Simulation summary

Task: estimate the PBE result for a (11-20) slab of Mg2ZnSTe2 (space group P3m1) (6.5 Å thick).
Answer: γ_surf 0.2 J m-2

Q: What does PBEsol give for the point defect Zn(Hg) (site 2 of 2) in Hg6Si2O7 (space group C2/m) (sublattice concentration 1/12)?
A: The length of lattice vector a is 11.74 Å, the c lattice constant is 6.022 Å, the ⟨dNN⟩ at the dopant site is 1.926 Å and the change in average atomic volume is -0.491 %.

Task: estimate the r2SCAN+D3(BJ) result for a sheet of VS2 (space group P-3m1) (2 layers).
Answer: cleaving energy 0.5 J m-2

Task: estimate the LDA result for Mg4Ir10CoNiB4 (space group P4/m).
Answer: average DOS within approximately ±0.4 eV of the Fermi level 0.626 states/eV per atom, spin polarization P close to the Fermi level -11.83 % and maximum site-projected spin moment 1.596 Bohr magnetons

Q: What does PBEsol give for the point defect V(Ti)× in TiTaSi2 (space group P-6m2) (36-atom cell, μi = μi(pure element))?
A: The defect formation enthalpy ΔHf is 3.1 eV.

Task: estimate the PBEsol result for a (100) slab of MnGaGe (space group P4/nmm) (7.9 Å thick).
Answer: calculated bandgap 0.0 eV

Task: estimate the PBEsol result for CsPbBr2Cl (space group P4/mmm).
Answer: volumetric mass density 4.600 g/cm³, avg. NN distance rNN 3.106 Å, mean Br–neighbor distance (2 nearest neighbors) 2.939 Å and mean Cl–neighbor distance (2 nearest neighbors) 2.796 Å

Q: What does r²SCAN give for Ge2Bi2S5 (space group Cm)?
A: The mh* (harmonic average over directions) is 0.614 m0.

Task: estimate the PBEsol result for ZnSiN2 (space group P3m1).
Answer: V/N 10 Å³/atom

Q: What does LDA give for a 2D form of ordered Sn0.5Si0.25Ge0.25SeS?
A: The ionization potential (IP) is 6.3 eV.

Q: What does LDA give for a sheet of brucite H2MgO2 (space group P-3m1) (2 layers)?
A: The ionization potential (IP) is 4.7 eV.

Task: estimate the PBE result for the point defect Ga(i)× in ordered In0.75Ga0.25N (space group P3m1) (32 atoms per supercell).
Answer: calculated E_LUMO − E_HOMO 0.000 eV

Q: What does PBE+D3(BJ) give for BiSbSe2Te (space group R3m)?
A: The mh* (harmonic average over directions) is 0.127 m0, the GH is 24.60 GPa, the Young's modulus (Voigt–Reuss–Hill average) is 61.14 GPa, the elastic stiffness constant C11 is 83.41 GPa and the elastic stiffness constant C12 is 24.13 GPa.

Task: estimate the LDA (VWN) result for a sheet of TiSSe.
Answer: average DOS within approximately ±0.4 eV of the Fermi level 0.269 states/eV per atom

Task: estimate the rVV10 result for the point defect V(Se)× (next to 3 Pt) in TiPtSe4 (space group P-3m1) (24-atom cell, μi = μi(pure element)) (remark: doubtful: it includes the strain energy of another functional's geometry).
Answer: defect formation enthalpy ΔHf 1.4 eV

Task: estimate the PBEsol result for a (010) slab of orthorhombic PtSi (space group Pnma) (7.2 Å thick).
Answer: average DOS within approximately ±0.2 eV of the Fermi level 0.374 states/eV per atom

Q: What does LDA give for a (001) slab of Ta2NbGe3Si3 (space group C2) (20.1 Å thick)?
A: The average DOS within approximately ±0.2 eV of the Fermi level is 0.587 states/eV per atom.

Q: What does PBEsol give for a (11-20) slab of wurtzite CdTe (7.0 Å thick)?
A: The EA is 3.8 eV.
In experiments on CdTe (zinc blende, F-43m), the electron affinity is 4.28 eV (300 K).

Q: What does PBEsol give for the point defect V(Sn)× (site 2 of 6) in ordered Sn0.6Ge0.4 (space group Cm) (30 atoms per supercell)?
A: The mean outward NN displacement Δr around the defect is -0.628 Å and the maximum change in position of a host atom is 0.671 Å.

Task: estimate the PBEsol result for the point defect Ge(In) in a sheet of BiInS3 (sublattice concentration 1/7) (remark: doubtful).
Answer: EA 5.3 eV

Task: estimate the PBE result for a (010) slab of Al5GaSb6 (space group Cm) (13.2 Å thick).
Answer: ionization potential (IP) 4.8 eV

Q: What does PBEsol give for a (100) slab of ordered Si1.5Ge0.5C (space group Imm2) (8.0 Å thick)?
A: The γ_surf is 1.6 J m-2.

Task: estimate the RPBE result for a neutral In-on-Ga antisite (site 3 of 4) in InGa4N5 (space group R3m) (30-atom cell, from the pure elements) (remark: doubtful: it includes the strain energy of another functional's geometry).
Answer: defect formation enthalpy ΔHf 1.6 eV

Task: estimate the r²SCAN result for In3YN4 (space group P21/m).
Answer: V/N 13 Å³/atom